Simulation summary

[HSE06] Cd2PdF6 [Cmce]: computed minimum vertical gap between the valence and conduction bands = 3.55 eV
[RPBE] monoclinic Co2Ni3Al4 [C2/m, no. 12], (010)-oriented surface: E_ads(H) from RPBE = -0.37 eV, DFT-RPBE CH3 adsorption energy = 0.97 eV, ΔE(*H) − ΔE(*CH3) (GGA-RPBE) = -1.34 eV
[r2SCAN] cubic Fe2BeSi [Fm-3m, no. 225], spin-paired calculation: average volume per atom = 9.5 Å³/atom
[PBEsol Born-Oppenheimer dynamics with relativistic knock-on kinematics] Cd knocked out of InP at +1.5% strain: minimum electron energy for atomic displacement = 239 keV
[r2SCAN] TbRu2P2 [I4/mmm], interstitial H (remark: 4f moments left out): single-atom hydrogen binding energy in the host = -0.85 eV, excess volume of the cell with one added H atom over the pristine cell = 2.8 Å^3, ΔM_tot of the cell on adding one H atom = 0.00 Bohr magnetons
[r2SCAN] SmNiBC [P4/nmm]: heat of formation = -0.52 eV/atom
[r2SCAN] orthorhombic PaAl4 [Cmcm, no. 63]: heat of formation = -0.15 eV/atom
[r2SCAN] orthorhombic SmRu2Be2 [Fddd, no. 70], spin-paired calculation: heat of formation = -0.12 eV/atom
[r2SCAN] hexagonal Lu3Ni7B2 [P63/mmc, no. 194]: net magnetization = 0.00 μB per atom
[r2SCAN] cubic Ca2PdAu [Fm-3m, no. 225]: net magnetization = 0.00 μB per atom
[r²SCAN+rVV10] half-Heusler HfIrSb [F-43m]: heat of formation = -1.03 eV/atom
[r2SCAN] orthorhombic LiMgTa4O12 [Cmmm, no. 65], (010)-oriented surface: E_vac − EF = 8.14 eV